{"compound": "Si: silicon with 1 F, 1 Sb and 1 Si added, structure 95624b", "method": "PBEsol", "total energy change from the initial state [eV]": -0.88}